Computed values

Crystal  Space group  Case  Method  Workfunction [eV]
Mo$_2$Y$_2$Ge$_2$C  -  (100)-cut slab, ca. 9 Å thick, in the ordered crystal's own setting, outermost Mo sites occupied by W  BEEF-vdW  3.85
CaPtSiGe2  I4mm  (100) surface, 4.4 Å film  r2SCAN meta-GGA  4.40